{"formula": "Au4In4TeSe7", "sg": "Pm", "xc": "SevenNet-l3i5 (machine-learned potential)", "V/N [Å³/atom]": 32}
{"formula": "CaV₂Se₄", "sg": "C2/m", "xc": "PET-OMat-S (machine-learned potential)", "remark": "without LO-TO splitting", "top zone-centre optical mode [cm-1]": 293}
{"formula": "Nb₃Au₂", "sg": "I4/mmm", "xc": "PET-MAD-S 1.6 (machine-learned potential)", "isotropic shear modulus μ (Hill approximation) [GPa]": 43.66, "Young's modulus (Voigt–Reuss–Hill average) [GPa]": 119.2, "single-crystal elastic constant C11 [GPa]": 177.1, "single-crystal elastic constant C12 [GPa]": 140.7, "single-crystal elastic constant C13 [GPa]": 114.1, "single-crystal elastic constant C33 [GPa]": 233.5}
{"formula": "ordered ZnS₀.₅Se₀.₂₅Te₀.₂₅", "sg": "Pm", "xc": "HISS", "calculated lowest direct bandgap [eV]": 2.038}